| compound | space group | system | method | remark | substitution energy E_sub [eV] |
|---|---|---|---|---|---|
| vanadium telluride V3Te | Pm-3n | selenium dopant on a tellurium site, substituted fraction x = 1/8 | HSE06 | - | -0.24 |
| ZnHgSeTe | P-4m2 | gallium dopant on a zinc site (next to 4 Se), substituted fraction x = 1/8 | HSE06 | doubtful: it includes the strain energy of another functional's geometry | 1.19 |
| Ir2Pt | Cmcm | Co substituting for Pt, 1 in 12 | r2SCAN | - | -0.31 |
| monoclinic Cu2SiS3 | Cc | antimony dopant on a silicon site, substituted fraction x = 1/6 | r2SCAN | - | 2.12 |
| YB6 | Pm-3m | Se substituting for B, 1 in 24 | SG4 | doubtful: it includes the strain energy of another functional's geometry | 3.65 |
| ordered Zr0.6Ti0.4N | C2/m | hafnium dopant on a zirconium site (site 1 of 2), substituted fraction x = 1/15 | PBEsol | doubtful: two programs disagree under PBEsol | 0.00 |
| geikielite (magnesium titanate) | - | hydrogen dopant on an oxygen site, substituted fraction x = 1/24 | MACE-MPA-0 (machine-learned potential) | - | 4.25 |
| L21 GaMnCo2 | - | magnesium dopant on a manganese site, substituted fraction x = 1/8 | SevenNet-l3i5 (machine-learned potential) | - | 0.71 |
| Pt-Pd-Ni compound PtPdNi6 | P4/mmm | cobalt dopant on a palladium site, substituted fraction x = 1/4 | optPBE-vdW | doubtful: it includes the strain energy of another functional's geometry | -0.05 |
| MgMoIr2 | P4/mmm | Pt substituting for Ir, 1 in 16 | PBEsol | - | -0.61 |
| AlGa2InIrCa | Pmma | zirconium dopant on a calcium site, substituted fraction x = 1/4 | PBEsol | - | 0.75 |
| H4CdCN2OCl2 | P-1 | bromine dopant on a chlorine site (2-fold site), substituted fraction x = 1/8 | PBEsol+D3 | - | 0.26 |
| ordered TiS0.5Te1.5 | Pm | antimony dopant on a tellurium site (site 2 of 3), substituted fraction x = 1/12 | HSE06+D3(BJ) | doubtful: it includes the strain energy of another functional's geometry | 1.12 |
| Sn3Ge2S2Se8 | P-3m1 | phosphorus dopant on a sulfur site, substituted fraction x = 1/6 | vdW-DF-cx | doubtful: it includes the strain energy of another functional's geometry | 1.95 |
| tantalum tungsten molybdenum sulfide Ta2WMoS8 | P3m1 | vanadium dopant on a tantalum site (site 1 of 2), substituted fraction x = 1/6 | r2SCAN+rVV10 | doubtful: the cells may be in different spin or electronic states, so their differences needn't come from the stated change | 0.12 |
| Ba-Au compound BaAu12 | C2/m | indium dopant on a gold site (site 2 of 3), substituted fraction x = 1/24 | r2SCAN+D3(BJ)-ATM+SOC | doubtful: it includes the strain energy of another functional's geometry | -0.47 |